First-principles data

crystal & symmetry & case & theory & result \\
\hline
KPdO$_2$(NO$_3$) & No. 143 & - & r2SCAN+rVV10 & density 3.68 g/cm³; energy above competing phases 45 meV/atom; cohesive energy 3.89 eV/atom; states at Fermi level 0.22 per eV per atom \\
Na2CeHgO4 & P2/c & no spin & r²SCAN & density 6.37 g/cm³; cohesive energy 4.32 eV/atom \\
CaBeAsH & No. 156 & - & GGA-PBE & density 3.54 g/cm³; energy above competing phases -127 meV/atom; cohesive energy 3.44 eV/atom \\
Cs$_4$AuInSn$_3$ & No. 9 & - & GGA-PBE & density 4.90 g/cm³; energy above competing phases -16 meV/atom; cohesive energy 2.30 eV/atom \\
Ti3FeIr4B2 & P4/mbm & - & r²SCAN & density 13.12 g/cm³; energy above competing phases 74 meV/atom; cohesive energy 6.74 eV/atom; states at Fermi level 0.41 per eV per atom \\
CsBaAlF$_6$ & No. 166 & - & r²SCAN & density 4.67 g/cm³; energy above competing phases -9 meV/atom; cohesive energy 5.14 eV/atom \\
NbCoSi & No. 62 & - & r²SCAN & density 7.55 g/cm³; energy above competing phases -91 meV/atom; cohesive energy 5.97 eV/atom; states at Fermi level 0.25 per eV per atom \\
HfMoO$_4$(TeO$_3$) & No. 1 & - & r2SCAN+D4 & density 4.92 g/cm³ \\
PdPt$_2$Cl$_6$ & No. 2 & - & r2SCAN+rVV10 & density 5.77 g/cm³; energy above competing phases 15 meV/atom; cohesive energy 3.36 eV/atom \\
PtPoI$_8$ & No. 5 & - & r2SCAN+rVV10 & density 6.03 g/cm³; energy above competing phases 29 meV/atom; cohesive energy 2.19 eV/atom \\
BeHCl & No. 14 & - & r2SCAN+rVV10 & density 1.73 g/cm³; energy above competing phases 18 meV/atom; cohesive energy 3.39 eV/atom \\
NaLi$_5$B$_2$N$_4$ & No. 2 & - & r²SCAN & density 1.83 g/cm³; energy above competing phases 30 meV/atom; cohesive energy 4.26 eV/atom \\
TaI$_4$Br & No. 79 & - & r2SCAN+D4 & density 5.09 g/cm³; energy above competing phases 49 meV/atom \\
ZnMnCl$_4$ & No. 10 & - & r2SCAN+U+rVV10 & density 3.31 g/cm³; energy above competing phases 13 meV/atom \\
Cs$_4$Rb$_3$Ni$_2$F$_{11}$ & No. 139 & - & r²SCAN & density 4.68 g/cm³; energy above competing phases 11 meV/atom; cohesive energy 3.94 eV/atom \\
FeIrF$_6$ & No. 148 & - & r²SCAN & density 6.08 g/cm³; cohesive energy 4.21 eV/atom \\